Computed values

When a neutral O vacancy (site 4 of 8) in HfTi3O8 [Cm] (36-atom cell) is calculated with GGA-PBEsol, the average displacement of first-nearest-neighbor atoms away from the defect site is -0.033 angstrom and the maximum host-atom displacement Δr_max is 0.134 angstrom.
When a neutral missing Ti atom in LiSrTiH6 [F-43m, cubic] (36 atoms per supercell) is calculated with GGA-PBEsol, the average displacement of first-nearest-neighbor atoms away from the defect site is 0.206 angstrom and the maximum host-atom displacement Δr_max is 0.523 angstrom.
When a neutral Zr vacancy (site 1 of 2) in HfZr3O8 [P-42m] (24-atom cell) is calculated with GGA-PBEsol, the average displacement of first-nearest-neighbor atoms away from the defect site is 0.056 angstrom and the maximum host-atom displacement Δr_max is 0.290 angstrom.
We ran GGA-PBE on a neutral missing N atom in LiSrN [P42/mmc, tetragonal] (24 atoms per supercell) and found that its average displacement of first-nearest-neighbor atoms away from the defect site is 0.120 angstrom and its maximum host-atom displacement Δr_max is 0.130 angstrom.
We ran PBE+D3(BJ) on a neutral missing Se atom (site 2 of 3) in ordered HfS0.5Se0.75Te0.75 [P3m1, trigonal] (36 atoms per supercell) and found that its average displacement of first-nearest-neighbor atoms away from the defect site is 0.264 angstrom and its maximum host-atom displacement Δr_max is 0.269 angstrom.
We ran GGA-PBE on a neutral P vacancy (next to 3 Mo, 1 Ta and 2 W) in TaWMo2P4 [Cm] (24-atom cell) and found that its average displacement of first-nearest-neighbor atoms away from the defect site is 0.017 angstrom and its maximum host-atom displacement Δr_max is 0.070 angstrom.
We ran GGA-PBEsol on a neutral As-on-Ni antisite (next to 3 As and 3 Se) in Ni4As3Se5 [R3, rhombohedral] (24 atoms per supercell) and found that its average displacement of first-nearest-neighbor atoms away from the defect site is 0.188 angstrom and its maximum host-atom displacement Δr_max is 0.213 angstrom.
When a neutral missing C atom in CSi3 [P-4m2, tetragonal] (32 atoms per supercell) is calculated with GGA-PBEsol, the average displacement of first-nearest-neighbor atoms away from the defect site is -0.161 angstrom and the maximum host-atom displacement Δr_max is 0.295 angstrom.